LAK on r2SCAN geometries predicts that a Zn atom (bonded to 4 O; 2.90 Å from the defect) at interstitial H (charge +1; as a hydroxyl; nearest metals Zn at 2.4 Å, In at 2.5 Å, Zn at 2.8 Å, Zn at 2.9 Å and Ga at 3.2 Å) in low-density a-InGaZnO4 (ρ = 4.75 g/cm³) (remark: such values missed their lab check; a learned potential made the glass; includes a lasting rearrangement of the glass) has an electric quadrupole interaction constant C_Q(⁶⁷Zn) of -19.9 MHz.